Simulation summary

Ga₂NP [P3m1] by GGA-PBEsol → ρ 4.934 g/cm³, average distance from each atom to its closest neighbor 2.064 Å, a 3.503 Å, c-axis length 5.841 Å, average distance from the Ga site to the atoms in its nearest-neighbour shell 2.059 Å
barium monoferrite (BaFe₂S₄) [I4/m], -2% uniaxial strain along [100] by GGA-PBE → cell volume per atom 22.3 Å³/atom
β-Si₃N₄ by r2SCAN0 → computed band gap 6.92 eV; vs experimental value: Si3N4 (amorphous): band gap 5.0 eV (approximate value)
K2Zn6O7 [P42/mnm], +0.75% biaxial strain in the (100) plane by r²SCAN → c-axis length 3.351 Å, ρ 4.898 g/cm³, average distance from each atom to its closest neighbor 2.044 Å, shortest O nearest-neighbour distance 1.869 Å, longest O–neighbour distance in the first coordination sphere 2.077 Å, strain perpendicular to the (100) plane -0.555 %
cesium silver fluoride CsAgF₂ [P4/mmm] by GGA-PBE → compression modulus 30 GPa
Cd2Sb2O7 [Fd-3m] by MACE-MPA-0 (machine-learned potential) → compression modulus 146 GPa
Ba2S3 [I41md] by GGA-PBEsol → lowest zone-center optical phonon frequency (negative if imaginary) 31.74 cm⁻¹, average high-frequency dielectric constant 5.643, polarization-averaged long-wavelength refractive index 2.376
La₂GeSiO₇ [Cm], on the lattice of In2GeSiO7 by HSE → computed band gap 6.07 eV